## gas-phase formation of WClF5 and TiCl3F from WF6 and TiCl4 via ligand exchange
ωB97M-V//ωB97X-D3(BJ) results
remark: not checked against measurements
enthalpy of the singlet transition state for step 2 of 2 relative to the separated reactants at 298 K: 58.1 kJ/mol

## InGaZnO4 in the amorphous phase, Zn atom (bonded to 4 O; 2.49 Å from the defect) at interstitial H (charge -1; as a hydroxyl; nearest metals Zn at 2.3 Å, In at 2.4 Å, Zn at 2.4 Å, Zn at 2.5 Å and Zn at 2.8 Å)
r2SCAN results
remark: such values missed their lab check; a learned potential made the glass; it may ionize in a larger cell; metals trap two of the electrons, and in HSE06 such forms are almost never as stable as charge +1; includes a lasting rearrangement of the glass
C_Q (e²qQ/h) of ⁶⁷Zn: -21.1 MHz
asymmetry parameter η of the electric field gradient tensor: 0.65

## aqueous cleavage of the Si-O bond of SiF2-O in the ring SiF2O(SiH2O)3 (a cluster model of SiO2) by HF2⁻, associative pathway, 3 additional explicit waters, etchant concentration 1 mol/L
ωB97M-V/C-PCM//B3LYP-D4 results
remark: this method missed its lab check; the change with temperature is unreliable
log₁₀(k_TST/s⁻¹) per bond (80 °C, [etchant] = 1 M): 7.3

## SiH3OCH(CH2N(CH3)2)(CH3) adsorbed on Ni/Si-terminated NiSi(010) (axes b < a < c)
RPBE//rev-vdW-DF2 results
remark: the same calculation in rev-vdW-DF2 missed its lab check
adsorption energy, with more negative values meaning stronger binding: 0.30 eV
E_form relative to CH4, NH3, H2O, SiH4 and H2 gases: 5.56 eV

## gaseous Se(NMe2), name: (dimethylamido)selenium
ωB97M-V//ωB97X-D3(BJ) results
E(cation, optimized) − E(cation, neutral geometry): -0.12 eV
energy change of the anion on relaxation from the neutral geometry: -0.53 eV

## bare Ru(0001) slab, Si atom (bonded to N and 3 C) of intact adsorbed SiMe3(NEt2), at a coverage of 0.99/nm²
RPBE ΔSCF on r2SCAN+rVV10 geometries results
remark: its lab check passed, but had no case like this; the hole is probably overscreened in this small cell
binding energy of the Si 2p3/2 photoemission line (zero at the Fermi level, calibrated using one measured line): 101.07 eV

## vacuum-separated Hf0.5Zr0.5O2 (100) slab containing 6 cation planes and constructed from the antipolar orthorhombic structure (space group Pbca), hkl for a 10.0 × 5.2 × 5.1 Å cell, Hf/Zr planes alternating, 2 × (O → NH) per face per 27 Å²
PBEsol on r2SCAN+rVV10 geometries results
remark: not checked against measurements; sensitive to the arrangement of H
abs. face-to-face vacuum-level offset: 0.00 eV

## α-quartz SiO2, complex of a Sn substitutional on Si and a C substitutional on O, charge +1, spin 1/2, about C1 symmetry, nucleus: Si with 4 O at 1.59 to 1.70 Å, 2.93 Å from the atom with the most spin
PBEsol on HSE06 geometries results
remark: this charge is never the stable one; the isotropic part lacks core polarization
A_iso(²⁹Si): -26.0 MHz
²⁹Si anisotropic hyperfine parameter b (with A∥ = a + 2b): -2.08 MHz

## cyclo-[CH(CH2CH3)CH2CH2CH2CH2] on Al-terminated RuAl(100)
optB88-vdW//rev-vdW-DF2 results
remark: the same calculation in rev-vdW-DF2 missed its lab check on binding energies
harmonic Gibbs free energy of adsorption at 10 Pa and 200 °C: 0.56 eV
harmonic Gibbs free energy of adsorption at 10 Pa and 300 °C: 0.81 eV
harmonic Gibbs free energy of adsorption at 10 Pa and 400 °C: 1.06 eV

## the reaction Ni(iPr-dad)2(g) + 2 SiH4(g) → NiSi2(s) + 4 CH3CN(g) + 4 C2H4(g) + 6 H2(g), iPr-dad: 1,4-diisopropyl-1,4-diazabutadiene
r2SCAN+rVV10//rev-vdW-DF2 results
remark: this method missed its lab check, putting depositions too far uphill
electronic energy change of the reaction, ΔE: 6.48 eV
ΔG_rxn (200 °C, each gas at 1 bar): -2.68 eV
ΔG_rxn (300 °C, each gas at 1 bar): -4.34 eV
ΔG_rxn (400 °C, each gas at 1 bar): -6.00 eV

## gas-phase ion-pair formation e⁻ + i-C3F7OCH3 → CF3CF(O)CF3⁻ + CH3⁺ + e⁻, parent molecule: heptafluoroisopropyl methyl ether
PBE0-D3(BJ)//ωB97X-D3(BJ) results
remark: not checked against measurements
minimum energy thermochemically required for the reaction at 0 K: 9.41 eV

## gas-phase oxidative addition CoCp(CO) + CH3OH → CoH(CH3O)Cp(CO)
PW6B95-D3(BJ)//ωB97X-D3(BJ) results
remark: the same calculation in ωB97M-V missed its lab check on activation energies
H(TS) − H(separated reactants) at 298 K on the triplet (S = 1) surface: 136.3 kJ/mol

## amorphous 10:1:1 indium-gallium-zinc oxide, O atom (bonded to 3 In and 1 Ga; 2.83 Å from the defect) (the lower in coupling of 2 such) at an O vacancy holding one H (charge +1; as H on metal; the missing O was bonded to 4 In; nearest metals In at 2.0 Å, In at 2.3 Å, In at 2.6 Å, In at 2.7 Å and Ga at 3.4 Å)
LAK on r2SCAN geometries results
remark: such values missed their lab check; a learned potential made the glass
¹⁷O NMR quadrupolar coupling parameter C_Q: -2.84 MHz

## ZrN [Fm-3m, No. 225], Si diffusion by exchange with a vacancy, substituting for N, as a complex with a vacant N site
r2SCAN results
Bader atomic charge of silicon in the transition-state configuration: -1.40 e
magnetic moment of Si at the transition state: 0.0 μ_B
relaxation volume at the saddle point: 17.0 Å3
shortest Si-Zr interatomic distance at the saddle point: 2.25 Å

## a-Al2O3/a-InGa3Zn2O8 stack, Ga atom (bonded to 4 O at 1.79 to 2.09 Å and 1 Cl at 2.52 Å; bonded to the added Cl; 0.5 Å into the amorphous InGa3Zn2O8 from the interface) at an O vacancy with added Cl (charge +1; 0.8 Å into the amorphous InGa3Zn2O8 from the interface) in a stack
PBEsol ΔSCF on HSE06 geometries results
remark: atoms' shifts narrowly missed their lab check; one small model of the interface
Ga 2p chemical shift from the average binding energy in the bulk-like region of the amorphous InGa3Zn2O8 in the absence of the defect: 0.86 eV
initial-state contribution to the Ga 2p core-level shift relative to the mean line position inside defect-free amorphous InGa3Zn2O8: 0.88 eV
Ga 2p binding energy shift arising from final-state effects, relative to the average line inside the amorphous InGa3Zn2O8 in the absence of the defect: -0.02 eV

## β-Si3N4(0001) with 6.0 OH and 6.0 NH per nm², H2 adsorbed on a full inhibitor layer of (dimethylamino)trimethylsilane (bound by SiMe3(NMe2) + H* → SiC3H9* + C2H7N; 2.0 per nm²), 1.50 nm² cell
transition-state theory on HSE06-D3(BJ)//r2SCAN+rVV10 results
remark: r2SCAN+rVV10 missed its lab check on layers' densities and losses; the slab has a lower form
log10 of the rate constant for non-dissociative desorption in s⁻¹ at 150 °C: 12.1
log10 of the rate constant for non-dissociative desorption in s⁻¹ at 250 °C: 12.1
log10 of the rate constant for non-dissociative desorption in s⁻¹ at 350 °C: 12.0
log10 of the rate constant for non-dissociative desorption in s⁻¹ at 450 °C: 11.9

## bcc Mo Σ19 (116)[1-10] symmetric tilt grain boundary containing W, one segregated atom for every 0.61 nm² of boundary
PBEsol results
remark: only its sign in r2SCAN was checked against measurements
Rice-Wang embrittlement energy per solute atom, signed negative for embrittlers and positive for cohesion enhancers, solute at its lowest-energy site on either fracture surface: 0.00 eV

## diamond cubic Si, complex of a substitutional C atom and a substitutional As atom, total magnetization (μB): 0 for q = +1, 1 for q = 0
r2SCAN results
remark: the pair isn't bound at some charges; such values missed their lab check
Franck–Condon shift dFC in charge state +1, from the geometry of charge state 0: 0.48 eV
Huang-Rhys parameter for charge state +1, from the relaxed geometry of charge state 0: 15
1D effective phonon energy ħΩ, charge +1, +1/0 CCD: 32 meV
1D effective phonon energy ħΩ, charge 0, +1/0 CCD: 20 meV

## a-Al2O3 with an OH site density of 7.2 sites/nm², reaction O-H* + HfCp2Cl2 → O-Hf(C5H5)Cl2* + CpH (HfCp2Cl2 = dichlorobis(cyclopentadienyl)hafnium), 1.11 nm² slab cell, gas phase at 10 Pa
transition-state theory on HSE06-D3(BJ)//r2SCAN+rVV10 results
remark: r2SCAN+rVV10 missed its lab check on sticking probabilities; one patch of a glass that a learned potential made; the slab has a lower form; with estimated vibrations
log10 of the rate constant from the adsorbed state in s⁻¹ at 250 °C: 3.4

## interstitial Li in amorphous Al2SiO5, defect charge +1, EF at mid-gap, mean over cells (lowest-energy site in each)
r2SCAN+rVV10 on r2SCAN geometries results
remark: not checked against measurements; a learned potential made the glass
solution energy referenced to bulk Li: -2.62 eV
formation energy with μ_Li set to the energy of an isolated Li atom: -4.24 eV

## cubic BAs [F-43m], Zr on B's site, charge +1, Zr relaxed off the site, no free-carrier scattering, 1e20 defects/cm³
r2SCAN + T-matrix and Boltzmann transport results
remark: this method missed its lab check on dopants that give free carriers
mean defect scattering rate of 1.5 THz phonons: 1.1 ns⁻¹
mean defect scattering rate of 2 THz phonons: 4.5 ns⁻¹
mean defect scattering rate of 3 THz phonons: 110 ns⁻¹
mean defect scattering rate of 4 THz phonons: 150 ns⁻¹
mean defect scattering rate of 6 THz phonons: 95 ns⁻¹
mean defect scattering rate of 8 THz phonons: 98 ns⁻¹

## monoclinic HfO2 [P21/c, No. 14], Fe substitutional on Hf, charge -2, spin 2, about C1 symmetry, nucleus: Hf with 7 O at 1.96 to 2.29 Å, 3.85 Å from the atom with the most spin
r2SCAN on HSE06 geometries results
remark: hardly checked against measurements for such a metal; the isotropic part lacks core polarization
A_iso(¹⁷⁷Hf): 3.06 MHz
dipolar ¹⁷⁷Hf hyperfine coupling constant T (A∥ = a_iso + 2T): 0.16 MHz

## Al7BN8 [Cm], Y on B's site, an ordered alloy, with the pure elements as reservoirs
HSE06 results
remark: a hybrid suits this metal reservoir poorly; not checked against measurements
formation energy with the Fermi level at midgap: -2.26 eV
energetically most favorable charge state, Fermi level halfway between VBM and CBM: 0.00 e
formation energy E_f of the defect with charge 0 for a Fermi level at the top of the valence band: -2.26 eV

## gas-phase reaction Ir(hfac)(chd) + H2 → IrH(chd) + Hhfac, chd: 1,3-cyclohexadiene, hfac: hexafluoroacetylacetonato
PBE0-D3(BJ) results
imaginary frequency of the transition state (absolute value): 971 cm^-1
d‡(H···H), breaking bond: 1.055 Å
length of the Ir-O bond being cleaved at the first-order saddle point: 3.039 Å
RTS(O-H) for bond formation: 1.277 Å
RTS(Ir-H) for bond formation: 1.667 Å